First-principles data

Task: estimate the r2SCAN+U result for the copper zinc oxide Cu$_2$ZnO$_3$ in I$\bar{4}$m2, No. 119.
Answer: bulk modulus B 157 GPa

Task: estimate the r2SCAN+U result for the lithium copper vanadium oxide Li$_2$CuVO$_4$ in Pna2$_1$, No. 33.
Answer: bulk modulus B 84 GPa

Q: What does r2SCAN give for chromium(II) sulfide in P2$_1$/c, No. 14?
A: The bulk modulus B is 75 GPa.

Task: estimate the r2SCAN result for Be$_3$Zr$_3$Si$_2$B in P$\bar{6}$2m, No. 189.
Answer: bulk modulus B 152 GPa

Q: What does r2SCAN+rVV10 give for the magnesium tin arsenide MgSn$_2$As$_2$ in I4$_1$/amd, No. 141?
A: The bulk modulus B is 51 GPa.

Q: What does r2SCAN+U give for chromium(III) oxide in P6$_3$22, No. 182?
A: The bulk modulus B is 227 GPa.
Experimentally, Cr2O3 (R-3c) has a bulk modulus of 232.5 GPa.

Task: estimate the r2SCAN+U result for the chromium vanadium oxide CrVO$_3$ in Ibca, No. 73.
Answer: bulk modulus B 216 GPa

Q: What does r2SCAN+rVV10 give for Y2HgS4 in I-4m2?
A: The bulk modulus B is 81 GPa.

Task: estimate the r2SCAN result for KSrBe$_2$B$_2$O$_6$F in P6$_3$/m, No. 176.
Answer: bulk modulus B 104 GPa

Q: What does r2SCAN give for Be$_{15}$SiB$_2$C$_6$ in Imm2, No. 44?
A: The bulk modulus B is 192 GPa.

Q: What does r2SCAN give for CmFe$_2$ in Fd$\bar{3}$m, No. 227?
A: The bulk modulus B is 102 GPa.

Q: What does r2SCAN+rVV10 give for NdFrPo$_2$ in P6$_3$/mmc, No. 194?
A: The bulk modulus B is 26 GPa.